r2SCAN gives a vacancy of As next to interstitial H in zinc-blende AlAs [F-43m] (charge +2, C3v symmetry, local vibrational mode: the highest of 3, mainly a stretch of Al-H) (remark: the neighbours' giving way would lower it by roughly 1%) an anharmonic fundamental wavenumber without mode coupling of 1444 cm^-1, an anharmonic first-overtone frequency of 2797 cm^-1, a ν_anh(0→1) with D replacing H of 1057 cm^-1, a hydrogen-to-deuterium ratio of anharmonic vibrational wavenumbers of 1.366 and a relative anharmonic shift from the harmonic wavenumber of -5.9 %.

r2SCAN predicts that interstitial H in Cu2O [Pn-3m] (charge +1, Cs symmetry, local vibrational mode: the highest of 6 found about its light atoms, mainly a stretch of O-H) (remark: the structure may be metastable in r2SCAN) has an anharmonic fundamental wavenumber without mode coupling of 3188 cm^-1, an anharmonic first-overtone frequency of 6103 cm^-1, a ν_anh(0→1) with D replacing H of 2373 cm^-1, a hydrogen-to-deuterium ratio of anharmonic vibrational wavenumbers of 1.344 and a relative anharmonic shift from the harmonic wavenumber of -7.0 %.

r2SCAN gives the (B_{Be}–Hᵢ) defect complex in bromellite (BeO) (charge -4, C1 symmetry, local vibrational mode: the highest of 2, mainly a stretch of B-H) (remark: the structure may be metastable in r2SCAN; the neighbours' giving way would lower it by roughly 1%) an anharmonic fundamental wavenumber without mode coupling of 2819 cm^-1, an anharmonic first-overtone frequency of 5574 cm^-1, a ν_anh(0→1) with D replacing H of 2081 cm^-1, a hydrogen-to-deuterium ratio of anharmonic vibrational wavenumbers of 1.355 and a relative anharmonic shift from the harmonic wavenumber of -2.3 %.

r2SCAN predicts that a vacancy of As next to interstitial H in zinc-blende GaAs [F-43m] (charge 0, Cs symmetry, local vibrational mode: the highest of 3, mainly a stretch of Ga-H) (remark: the cell may be too small; the neighbours' giving way would lower it by roughly 1%) has an anharmonic fundamental wavenumber without mode coupling of 1696 cm^-1, an anharmonic first-overtone frequency of 3287 cm^-1, a ν_anh(0→1) with D replacing H of 1228 cm^-1, a hydrogen-to-deuterium ratio of anharmonic vibrational wavenumbers of 1.381 and a relative anharmonic shift from the harmonic wavenumber of -5.7 %.